Task: estimate the DFT-HSE06 result for a (100)-oriented surface of alpha-cristobalite germania (space group P4₁2₁2) (film thickness 5.0 Å).
Answer: average nearest-neighbor distance 1.745 Å, distance between the top and bottom atomic planes of the slab 2.348 Å and shortest interatomic distance d_min 1.732 Å

Q: What does r²SCAN+D3(BJ) give for a two-dimensional crystal of rhombohedral Cu₂MoCl₆ (space group R3) (1L nanosheet)?
A: The average nearest-neighbor distance is 2.230 Å, the thickness between the outermost atoms is 2.872 Å and the unit-cell parameter a is 6.263 Å.

Task: estimate the HSE06+D3 result for a sheet of HgNO3I (space group Pnma) (1 layer).
Answer: average nearest-neighbor distance 1.712 Å, thickness between the outermost atoms 3.794 Å, unit-cell parameter a 5.359 Å and cell parameter along the b axis 7.305 Å

Q: What does DFT-PBEsol give for a (001)-oriented surface of orthorhombic MnAu₂Sn₆ (space group Immm) (film thickness 21.4 Å)?
A: The average nearest-neighbor distance is 2.778 Å, the distance between the top and bottom atomic planes of the slab is 18.80 Å and the shortest interatomic distance d_min is 2.729 Å.